Calculated properties

Task: estimate the QSGW result for AgCdGaTe3 in Cm.
Answer: QSGW direct band gap 1.19 eV

Q: What does Boltzmann equation in r²SCAN give for Hg2ZnTe3 in Imm2 (temperature: 300, grain: 50)?
A: The lattice thermal conductivity (κ$_{xx}$ + κ$_{yy}$ + κ$_{zz}$)/3 at 300 K (r2SCAN, BTE) is 0.92 W m-1 K-1, the smallest eigenvalue of the κ$_L$ tensor at 300 K (r2SCAN-BTE) is 0.80 W m-1 K-1, the lattice thermal conductivity anisotropy ratio κ$_{max}$/κ$_{min}$ at 300 K (BTE, r2SCAN) is 1.33, the r2SCAN Boltzmann-equation mean phonon linewidth relative to frequency at 300 K is 5.99 %, the fractional contribution of intermode tunnelling to κ$_{ph}$ at T = 300 K from the phonon Boltzmann equation in r2SCAN is 8.01 % and the direction-averaged κ$_L$ (r2SCAN, 300 K, 50 nm grains) is 0.5 W m-1 K-1.